## Ba₆Si₅N₂ in Pmmn, orthorhombic
r²SCAN results
formation energy: -0.69 eV/atom

## Ag₃SbTe₃ in R-3, rhombohedral
r²SCAN+rVV10 results
formation energy: -0.06 eV/atom

## Ni₁₄GaAs in P4/mmm, tetragonal
r²SCAN results
formation energy: -0.08 eV/atom

## RbTl₂InBr₆ in R-3, rhombohedral
r²SCAN+rVV10 results
formation energy: -1.17 eV/atom

## TlPuF₄ in P4/mmm, tetragonal
r²SCAN results
formation energy: -3.39 eV/atom

## YZrCu in Cmcm, orthorhombic
r²SCAN results
formation energy: -0.07 eV/atom

## Ti₆GeN in R-3m, rhombohedral
r²SCAN results
formation energy: -0.71 eV/atom

## CsK₂Cu₃P₂ in R-3m, rhombohedral
r²SCAN+rVV10 results
formation energy: -0.42 eV/atom